Simulation summary

TaSbO5 in P1, P1 order with 67% unlike pairs; WC (remark: doubtful: it includes the strain energy of another functional's geometry); ΔE relative to the Pm configuration: -21.85 meV/atom
MgZn3O4 in Cc; rigid-ion Morse (force field); ΔE relative to the Pm configuration: 0.032 meV/atom